1. NaCa2Al2(PO4)2(OH)F4·2H2O (space group #11): r2SCAN rms displacement along one axis at 0 K (Na) 0.065 Å, rms displacement along one axis at 0 K (Ca) 0.048 Å, rms displacement along one axis at 0 K (Al) 0.044 Å, rms displacement along one axis at 0 K (H) 0.124 Å, rms displacement along one axis at 0 K (P) 0.040 Å, rms displacement along one axis at 0 K (O) 0.058 Å